Crystal  Space group  Method  Remark  Result
rhombohedral LiScHf2O6  R3  LDA  doubtful  direction-averaged hole mass mh (harmonic mean) 1.980 m_0
Sb4N6S  Pnnm  GGA-PBEsol  -  direction-averaged hole mass mh (harmonic mean) 2.105 m_0; Hill-averaged shear modulus GH 14.96 GPa; Young's modulus (Voigt–Reuss–Hill average) 38.67 GPa; ν_VRH 0.292; longitudinal sound velocity vl (polycrystalline) 3.444 km s⁻¹